First-principles data

BaNiPb2 (space group Cmcm), ε_[100] = -0.5%, uniaxial | DFT-r2SCAN | density of states within about 0.2 eV of the Fermi energy: 0.648 states/eV per atom | E_strained − E_unstrained: 0.130 meV per atom | σ (uniaxial, tension positive): -0.278 GPa
ZnGeSb (space group P-3m1) | vdW-DF2 | density of states within about 0.2 eV of the Fermi energy: 0.240 states/eV per atom
AuGe2Sr (space group Cmcm) | DFT-PBEsol | density of states within about 0.2 eV of the Fermi energy: 0.385 states/eV per atom
AlCa4Co2GaIr2 (space group C2) | DFT-PBEsol | density of states within about 0.2 eV of the Fermi energy: 0.628 states/eV per atom | spin polarization near the Fermi level: -13.50 % | max. atomic spin moment m_s: 0.830 μB